Calculated properties

We ran DFT-r2SCAN on silver impurity at the CSL Σ9 (114)[11̄0] symmetric tilt boundary in fcc rhodium (one impurity atom per 1.23 nm²) (remark: not checked against measurements; the host has moments that may be an artifact; the fracture surfaces are metastable) and found that its energy change on moving the solute from a substitutional site in bulk Rh to the free-surface site where cleavage leaves it is -0.76 eV.
We ran DFT-r2SCAN on In at the Rh/TiN coincidence phase boundary with (111) planes facing each other and Ti-terminated TiN (area per solute 1.00 nm², supercell with 16:13 surface cells, rotation angle 13.9°, in-plane strains in TiN of -0.4% and -0.4%) (remark: not checked against measurements; an idealized interface, with no sites tried inside the TiN; the conductor would break within itself first) and found that its fracture-surface segregation energy of a solute in Rh, from a bulk substitutional site to the Rh fracture surface, negative if bound is -1.44 eV.